Simulation summary

When the (221) surface of Pt5ZnAl2 in Cmmm is calculated with r²SCAN, the work function is 5.14 eV.

We ran r²SCAN on a (010) slab of HgLa3O2 in Immm, no. 71 and found that its work function is 2.46 eV.

We ran r²SCAN on a (111) slab of O6RuSr2Ta in C2/m, no. 12 and found that its work function is 4.23 eV.

We ran r2SCAN+rVV10 on a (110) slab of Bi3In5 in I4/mcm, no. 140 and found that its work function is 4.01 eV.

When a (10-17) slab of GeSc2Te in R-3m, no. 166 is calculated with r2SCAN+rVV10, the work function is 4.51 eV.

We ran GGA-PBEsol on the (103) surface of HfCuSiAs in P4/nmm and found that its work function is 4.36 eV.

When a (111) slab of CePtSi2 in Cmcm, no. 63 is calculated with r²SCAN, the work function is 4.05 eV.

We ran r²SCAN on the (131) surface of Mn2CuAl3 in Cmmm and found that its work function is 4.53 eV.

When a (101) slab of GaLa2P in Cmcm, no. 63 is calculated with r²SCAN, the work function is 3.01 eV.

When the (21-30) surface of Zr5CuSb3 in P63/mcm is calculated with r²SCAN, the work function is 3.99 eV.

When a (11-1) slab of O4TaZr in P2_1/c, no. 14 is calculated with r²SCAN, the work function is 3.58 eV.

When the (201) surface of Pd5CuIn2 in Pbam is calculated with r²SCAN, the work function is 4.63 eV.

We ran r²SCAN on a (201) slab of BaPtSi in P2_13, no. 198 and found that its work function is 3.10 eV.

When the (11-22) surface of GdCdSn in P63/mmc is calculated with r²SCAN, the work function is 4.02 eV.

When a (116) slab of Fe2HoSi2 in I4/mmm, no. 139 is calculated with r²SCAN, the work function is 4.06 eV.

When a (110) slab of BPdRh in Fdd2, no. 43 is calculated with r²SCAN, the work function is 4.72 eV.